Calculated properties

monoclinic BaBiAuTe₃ [P2₁/m]; r2SCAN+rVV10 shifted to the HSE06 gap; refractive index in the long-wavelength limit: 3.49; optical permittivity ε_opt: 12.2; index of refraction n for 589 nm light: 4.55; Δn(λ → ∞): 0.222; birefringence Δn at 589 nm: 0.652; direct absorption onset at α = 1 μm⁻¹: 1.51 eV
monoclinic InSb₂Se [P2₁/m]; r2SCAN+rVV10; ⟨V_Bader⟩(In): 21.6 Å³; ⟨V_Bader⟩(Sb): 30.7 Å³; ⟨V_Bader⟩(Se): 31.2 Å³
hexagonal RhAl₃ [P6₃/mmc]; r2SCAN meta-GGA; shear modulus of elasticity: 68.6 GPa; Young's modulus of elasticity: 178 GPa; transverse contraction ratio: 0.30; density: 5.03 g/cm³; bulk modulus B: 148 GPa; universal anisotropy factor AU: 0.80
Tl4Pa3NbO12 [Im-3m]; r2SCAN meta-GGA; convex hull distance ΔE_hull: 32 meV atom⁻¹; cohesive energy: 6.16 eV atom⁻¹; density: 9.40 g/cm³; formation energy with SOC: -2.741 eV atom⁻¹
hexagonal KMnAlH₆ [P6̄m2]; HSE06 hybrid DFT; calculated band gap Eg: 2.29 eV
cubic TaCoRuSn [F4̄3m]; r2SCAN shifted to the HSE06 gap; α_dir(589 nm): 14 per μm; ideal solar cell efficiency for a 0.5 μm thick absorber with direct absorption only: 10.1 %
tetragonal LaIr₂P₂ [P4/nmm]; r2SCAN meta-GGA (remark: metallic, and in good metals electrons carry most of the heat); ratio of bulk to shear moduli (K/G): 2.04; longitudinal wave velocity: 5.18 km s⁻¹; transverse sound velocity: 2.82 km s⁻¹; Debye velocity: 3.15 km s⁻¹; Debye temperature TD: 365 K; minimum phonon thermal conductivity: 0.91 W/m-K
RhIrAl2 [P4/mmm]; r2SCAN meta-GGA; resistivity–mean free path product along the worst axis: 20.4 ×10⁻¹⁶ Ω m²
monoclinic Rb₅OsO₆ [C2/m]; r2SCAN meta-GGA; E_coh with spin-orbit coupling: 3.86 eV atom⁻¹
Cr5Ta3N4 [P4mm]; r2SCAN meta-GGA; average Cr Bader charge: 0.39 e; average Ta Bader charge: 1.68 e; average N Bader charge: -1.75 e
orthorhombic Ti₃Pd₂Cu [Cmmm]; r2SCAN meta-GGA; 3d-projected local density of states at the Fermi level per eV per titanium atom: 1.11; 4d-projected local density of states at the Fermi level per eV per palladium atom: 0.25; 3d-projected local density of states at the Fermi level per eV per copper atom: 0.16
tetragonal LiBiO₂ [P4/nmm]; r2SCAN+rVV10; ⟨V_Bader⟩(Li): 2.9 Å³; ⟨V_Bader⟩(Bi): 20.3 Å³; ⟨V_Bader⟩(O): 15.8 Å³